crystal	symmetry	system	lab value	theory	remark	result
amorphous InGaZnO4 with 6.9 OH per nm²	-	surface O atom (bonded to Ga, and to Si of the adsorbate; 0.4 Å above the adsorbate-free surface's top heavy atom) beside the adsorbed product of the step O-H* + SiMe3(NMe2) → O-SiMe3* + HNMe2, coverage 0.86 per nm²	-	HSE06 ΔSCF on r2SCAN+rVV10 geometries	its lab check passed, but had no case like this; one small patch, and a learned potential made the glass; the surface is metastable, as it has a lower form; the product may have lower forms	O 1s binding energy (referenced to the vacuum level of the adsorbate-free surface, calibrated to one measured line) 535.49 eV; XPS chemical shift of O 1s from the substrate component 0.96 eV
antipolar HfO2 (orthorhombic, Pbca, No. 61) with site occupancies of 6.25% Y (cation) and 3.12% F (anion)	-	0 GPa, Hf30Y2O62F2 quasirandom supercell, single configuration	-	PBEsol	not checked against measurements	smallest pseudocubic lattice constant 5.010 angstrom; intermediate pseudo-cubic cell parameter 5.071 angstrom; longest pseudocubic lattice constant 5.234 angstrom
bare Ru(10-10)	-	reaction HfCl4 → HfCl3* + Cl*, 0.92 nm² cell	-	RPBE//r2SCAN+rVV10	not checked against measurements; its electronic state is in doubt; r2SCAN+rVV10's magnetism here may be an artefact	E(adsorbed products) − E(separated reactants) -1.87 eV
P63mc 4H-SiC with 0.781% substitution of C by Ge (3.8×10²⁰ cm⁻³)	-	uncharged dopants in a regular array, each on a quasi-cubic site next to 4 silicon atoms, r2SCAN lattice as before doping, 3m symmetry at the dopant, SOC ignored	-	TASK on r2SCAN geometries	not checked against measurements; another form is close in energy, and other methods may prefer it; the valence band edge is ill-defined	computed average in-gap impurity band energy relative to the VBM 0.18 eV; computed minimum energy E_min of the impurity-derived gap states (vs. VBM) 0.04 eV; computed highest energy of the in-gap dopant band relative to the VB edge 0.45 eV; filling fraction of the dopant-induced band in the gap 100 %; in-gap IB weight on Ge 24 %; contribution of the atoms neighboring Ge to the in-gap impurity band 16 %
all-amorphous ZrO2-on-Al2O3 stack	-	O atom (bonded to 1 Al at 1.85 Å and 2 Zr at 2.04 to 2.15 Å; 2.9 Å from the defect's centre; 1.7 Å into the amorphous ZrO2 from the interface) at an O vacancy (charge 0; 3.1 Å into the amorphous ZrO2 from the interface) in a stack	-	HSE06 ΔSCF	atoms' shifts narrowly missed their lab check; one small model of the interface; includes a wider rearrangement of the stack	O 1s binding energy shift relative to the average inside the defect-free amorphous ZrO2 0.66 eV
the reaction Ti(NH2)CpCl2* → TiCpCl2* + NH2* on N/Ti-terminated TiN(100)	-	-	-	r2SCAN+rVV10//rev-vdW-DF2	this method puts whole depositions too far uphill	reaction energy for separately adsorbed reactants and products 0.41 eV
Si2H6 adsorbed on Br-precovered Mo(110) with 5.3 Br atoms per nm²	-	surface cell area 1.12 nm²	-	rev-vdW-DF2	this method missed its lab check on clean surfaces; an adsorbed state may be short-lived; only a state on top of the layer, and a chemisorbed one may have been missed; it may split as it lands	chemisorption or physisorption energy (negative if bound) -0.31 eV
Ti2GeC MAX phase	P63/mmc	crystal structure from r2SCAN	-	PBEsol	-	ballistic conductance per unit area across the (0001) plane 0.487 ×10¹⁵ S/m²; ballistic conductance per unit area across the (10-10) plane 0.589 ×10¹⁵ S/m²; ballistic conductance per unit area across the (11-20) plane 0.593 ×10¹⁵ S/m²; ballistic conductance per unit area across the (10-11) plane 0.601 ×10¹⁵ S/m²
gaseous SiH(OSiH3)	-	name: hydrido(siloxo)silicon	-	binary-encounter-Bethe (BEB) theory on Hartree-Fock orbitals with an ωB97M-V threshold	not checked against measurements	electron-impact TICS at 70 eV 8.99 Å²; electron-impact TICS at 100 eV 8.55 Å²; electron-impact TICS at 200 eV 6.56 Å²; electron-impact TICS at 500 eV 3.75 Å²; electron-impact TICS at 1000 eV 2.25 Å²
diamond cubic Si	Fd-3m	iron interstitial defect	Si (Fd-3m): defect level above the valence band = 0.4 eV (single crystal, for Fe, interstitial, donor), defect level below the conduction band = 0.8 eV (for Fe, donor (+/0), interstitial)	r2SCAN with HSE06 band edges	a lower state may be missing; less sure for a partly filled d or f shell	trap level Et − Ev (+1/0) 0.41 eV; trap depth Ec − Et (+1/0) 0.73 eV
gas-phase EI fragmentation pathway BFBr2 + e⁻ → BFBr + Br⁺ + 2e⁻	-	-	-	CCSD(T)//ωB97X-D3(BJ)	not checked against measurements	0 K thermochemical threshold energy 15.94 eV
0°-aligned BN bilayer undergoing interlayer slip from Ab-Bc to Ab-Ca stacking	-	compressive normal stress of 4 GPa across the layers, letters run bottom to top, capital letters denote anions	-	LDA	not checked against measurements	EDW (shear wall, FK model) 1.101 eV/nm; energy per unit length of a tensile strain soliton (FK model) 1.782 eV/nm; domain wall width w_tensile (FK model) 7.13 nm
TiP	P63/mmc	-	-	r2SCAN+rVV10//rev-vdW-DF2	not checked against measurements	E_form (from solid Ti and black phosphorus) -1.35 eV per atom
amorphous phase of Ta2O5	-	one H2O molecule, transition state with closest guest–host pair H···O at 1.69 Å, in one cell's bottleneck, bounded by a ring of 6 Ta plus 6 O and centred 2.34 Å from the nearest atom of the glass without the guest	-	r2SCAN+rVV10	a learned potential made the glass; for the intact gas, which may also react with the glass	highest harmonic vibrational wavenumber of the guest in the rigid glass 3770 cm⁻¹; 2nd highest harmonic eigenfrequency of the guest with the glass immobilised 3540 cm⁻¹; harmonic wavenumber ν̃ of the 3rd highest guest mode in a rigid glass matrix 1590 cm⁻¹; 4th largest harmonic wavenumber of the guest species with the host immobilized 600 cm⁻¹; 5th largest harmonic wavenumber of the guest species with the host immobilized 530 cm⁻¹; 6th largest harmonic wavenumber of the guest species with the host immobilized 430 cm⁻¹
reaction Rh(cyclo[CCH2CH2CHCHCH2CH2CH])(EtCp)* → Rh(EtCp)* + cyclo[CCH2CH2CHCHCH2CH2CH]* on Rh(211)	-	-	-	rev-vdW-DF2	this method puts whole depositions too far uphill	reaction energy for separately adsorbed reactants and products -1.44 eV
BaMg4Ge3	P4/mmm	crystal structure from r2SCAN	-	r2SCAN + spin-orbit coupling + Boltzmann transport with a constant mean free path	not checked against measurements; its Fermi surface is small, so slight doping could change this greatly	relative resistivity change in a transverse magnetic field (orbital effect, averaged over three axes, B times mean free path of 100 T nm) 3.9 %; relative resistivity change in a transverse magnetic field (orbital effect, averaged over three axes, B times mean free path of 1000 T nm) 150 %; longitudinal Lorentz-force magnetoresistance Δρ/ρ0 (three-axis mean, B × mean free path = 100 T nm) 0.12 %; longitudinal Lorentz-force magnetoresistance Δρ/ρ0 (three-axis mean, B × mean free path = 1000 T nm) 0.93 %
second intermediate in the aqueous cleavage of the Al-O bond of Al(OH)2(H2O)-OSi(OH)3 (a cluster model of a silicate of Al) by HCl	-	3 further explicit waters, etchant at 1 mol/L, its parts already together, a path on which the metal first binds the new group; at this point: with the bond whole and a new group other than water on the metal	-	ωB97M-V/SMD//B3LYP-D4	-	Wiberg bond order (WBO) of the aluminum–oxygen bond to the leaving group 0.30; q_IAO(central Al) 1.38 e; leaving-oxygen IAO charge -0.87 e; Wiberg index of the Al–Cl bond just formed 0.63
the aqueous cleavage of the Ti-O bond of Ti(OH)3-OTi(OH)3 (a cluster model of TiO2) by Cl⁻	-	3 further explicit waters, etchant at 1 mol/L, a path on which the metal first binds the new group	-	ωB97M-V/SMD//B3LYP-D4	this method missed its lab check; includes the metal's uptake of water; the metal may hold too few waters; forms with a further bridge, which can be much lower, were left out	free energy of the pre-reaction complex with respect to the isolated reactants at 25 °C -0.2 kJ mol⁻¹; ΔG of TS1 for Ti-Cl bond formation at 25 °C with respect to the separate reactants 56.4 kJ mol⁻¹; free energy at 25 °C of the intermediate with the bond unbroken and a new non-aqua ligand on the metal centre, relative to the isolated reactants 34.7 kJ mol⁻¹; G_rel(TS2) at 25 °C (Ti–O bond rupture, isolated reactants = 0) 56.5 kJ mol⁻¹; ΔGPC relative to isolated reactants (T = 25 °C) 44.2 kJ mol⁻¹
Sn_Si defect 0.6 Å beneath the Ni-terminated (100) surface of δ-Ni2Si	-	lattice parameters b < a < c, Sn moves off the lattice site on relaxation	-	BEEF-vdW on rescaled rev-vdW-DF2 geometries	the same calculation in rev-vdW-DF2 missed its lab check on pure metals	segregation energy relative to the equivalent site 3.5 Å below the surface (negative if this site is favored) -1.36 eV
a single Mn adatom on monolayer MoS2	-	-	-	transition-state theory on r2SCAN+rVV10	this method missed its lab check on barriers; functionals disagree on its spin	Γ_hop per path in the easiest direction at 25 °C 9.7e+08 s⁻¹; Γ_hop per path in the easiest direction at 100 °C 5.2e+09 s⁻¹; Γ_hop per path in the easiest direction at 250 °C 3.6e+10 s⁻¹; Γ_hop per path in the easiest direction at 400 °C 1e+11 s⁻¹
wurtzite AlN with Sr on 8.33% of the cation sites and Ge on 8.33% of the cation sites	-	stress-free, one quasi-random Al40Sr4Ge4N48 cell	-	r2SCAN+rVV10	-	average Bader charge of Al 2.49 e; average Bader charge of Sr 1.41 e; average Bader charge of Ge 2.05 e; average Bader charge of N -2.36 e
gas-phase protolysis Ni(CH2CHCH2)Cp + N2H4 → Ni(CH2CHCH2)(NH2NH) + CpH	-	-	-	ωB97M-V//ωB97X-D3(BJ)	-	Eckart transmission coefficient for the highest-energy transition state at 100 °C 1.2; Eckart transmission coefficient for the highest-energy transition state at 200 °C 1.1; Eckart transmission coefficient for the highest-energy transition state at 300 °C 1.1; Eckart transmission coefficient for the highest-energy transition state at 400 °C 1.1
one Mo atom on free-standing monolayer 1H-WS2 with O in place of one S of the upper face	-	-	-	RPBE on r2SCAN+rVV10 geometries	the same calculation in r2SCAN+rVV10 missed its lab check	energy at the penetration transition state, referenced to the free atom 3.01 eV; ΔETS for passing through the sheet (ref. adatom on pristine sheet) 3.33 eV
gas-phase EI fragmentation pathway SnHBr + e⁻ → SnBr + H⁺ + 2e⁻	-	-	-	CCSD(T)//ωB97X-D3(BJ)	not checked against measurements	0 K thermochemical threshold energy 16.10 eV